compound  space group  method  Drude plasma frequency [eV]  RMS Fermi velocity [×10⁵ m/s]  ρλ [×10⁻¹⁶ Ω m²]  lowest Drude plasma frequency [eV]  maximum plasma frequency [eV]  best-axis ρλ [×10⁻¹⁶ Ω m²]
Hf3Te2  I4/mmm, No. 139  r2SCAN+rVV10  3.09  4.92  26.2  1.29  3.67  18.5
Pd6InSb  P4/mmm, No. 123  r²SCAN  2.53  5.25  43.0  2.45  2.57  41.9
Ru3RhAl4  I4/mmm  r²SCAN  6.38  6.19  8.41  5.92  6.60  7.88
BaCa2Ag3  P4/mmm, No. 123  r²SCAN  4.32  5.30  15.2  4.29  4.38  15.2